DFT results

KO8S2Tc (space group R-3) | HSE | theoretical smallest direct band-gap energy E_g,dir 2.38 eV
MgPt5Zn2 (space group I4/mmm) | r²SCAN | formation energy per atom -0.60 eV per atom
AlCuO6Te (space group P4_2nm) | r²SCAN | Cu spin moment magnitude (with SOC) 1.05 μB
Cu2ZnSiTe3S (space group Cm) | r²SCAN | ratio of bulk to shear moduli (K/G) 2.09 | P-wave velocity V_P 4.32 km s⁻¹ | transverse wave speed c_T 2.34 km s⁻¹ | average elastic wave velocity v_m 2.61 km s⁻¹ | Θ_D 269 K | minimum lattice thermal conductivity 0.60 W/m-K
CdCsErSe3 (space group Cmcm) | r2SCAN+rVV10 shifted to the HSE06 gap | static refractive index n(0) 2.31 | ε_∞ 5.36 | refractive index n (λ = 589 nm) 2.45 | static electronic birefringence 0.129 | double refraction for 589 nm light 0.167 | Abbe number V_d 12
Cd2Li3O6Pt (space group C2/m) | r²SCAN | Drude plasma frequency 1.40 eV | root-mean-square Fermi velocity 1.53 ×10⁵ m/s | interconnect figure of merit ρλ 42.0 ×10⁻¹⁶ Ω m² | plasma frequency along the direction where it is lowest 1.03 eV | ω_p,max 1.66 eV | product of resistivity and electron mean free path along the most favourable axis 31.0 ×10⁻¹⁶ Ω m²
Ca5Mg6Sc (space group Immm) | r²SCAN | shear modulus of elasticity 17.6 GPa | Young's modulus (Y) 43.9 GPa | Poisson's ratio ν 0.25 | crystal density 1.82 g/cc | inverse volume compressibility 29.4 GPa | universal elastic anisotropy index 2.9
Ag5Au6Sb (space group Immm) | r²SCAN | mean Ag Bader volume 16.0 Å3 | mean Au Bader volume 19.4 Å3 | mean Sb Bader volume 19.8 Å3
C4Cl2K2N4Pt (space group P2_1/c) | HSE | theoretical electronic band gap 3.97 eV
PtIn2 (space group Fm-3m) | r²SCAN | volume-normalized absorption cross section of a small nanosphere in water (400–700 nm) 27 μm²/μm³ | volume-normalized absorption cross section of a small nanosphere in water (700–1350 nm) 1.9 μm²/μm³
NaOsH2Br8 (space group C2/m) | HSE | theoretical smallest direct band-gap energy E_g,dir 1.50 eV
Bi3La6SbSe2 (space group C2/m) | r2SCAN+rVV10 | shear modulus of elasticity 33.5 GPa | Young's modulus (Y) 84.7 GPa | Poisson's ratio ν 0.26 | crystal density 7.23 g/cc | inverse volume compressibility 59.8 GPa | universal elastic anisotropy index 1.8
FeO4Se (space group Pnma) | r2SCAN+U shifted to the HSE06 gap | a-axis refractive index at 589 nm 1.88 | RI at 589 nm (along b) 1.90 | index of refraction along c at a wavelength of 589 nm 1.88
CdGaO5W (space group C2/c) | HSE | theoretical smallest direct band-gap energy E_g,dir 1.65 eV
MgCo6Ga5 (space group Immm) | r²SCAN | avg. Bader charge (Mg) 1.60 e | avg. Bader charge (Co) -0.43 e | avg. Bader charge (Ga) 0.20 e
MoN3Rb3 (space group Cmcm) | r2SCAN shifted to the HSE06 gap | static refractive index n(0) 2.23 | ε_∞ 4.96 | refractive index n (λ = 589 nm) 2.57 | static electronic birefringence 0.121 | double refraction for 589 nm light 0.607 | lowest photon energy with direct absorption coefficient α_dir ≥ 1 μm⁻¹ 2.22 eV
Ag2Br6CdMn (space group R3) | r2SCAN+U+rVV10 | magnetic moment 0.00 μ_B/atom
Ca3Ag2In (space group P4/mmm) | r²SCAN | cell volume per atom 26.1 Å^3/atom
Na2UMo2O10 (space group P212121) | r²SCAN | avg. Bader charge (Na) 0.91 e | avg. Bader charge (U) 3.11 e | avg. Bader charge (Mo) 2.72 e | avg. Bader charge (O) -1.04 e
Co8MgSc3 (space group R3m) | r²SCAN | principal EFG component V_zz at the Mg site 0.04 ×10²¹ V/m²
Br2Cu3O4Sr2 (space group I4/mmm) | r²SCAN | ratio of bulk to shear moduli (K/G) 2.06 | P-wave velocity V_P 4.61 km s⁻¹ | transverse wave speed c_T 2.50 km s⁻¹ | average elastic wave velocity v_m 2.79 km s⁻¹ | Θ_D 315 K | minimum lattice thermal conductivity 0.77 W/m-K
CoSe4V (space group Cm) | r2SCAN+rVV10 | ε_2^inter(3 eV) 13 | ε_2^inter(5 eV) 7.4
Ca3As2P (space group P-62m) | r2SCAN+rVV10 | shear modulus of elasticity 35.1 GPa | Young's modulus (Y) 86.5 GPa | Poisson's ratio ν 0.23 | crystal density 3.30 g/cc | inverse volume compressibility 54.2 GPa | universal elastic anisotropy index 0.07
BiCTi6 (space group R-3m) | r²SCAN | bulk modulus K 128 GPa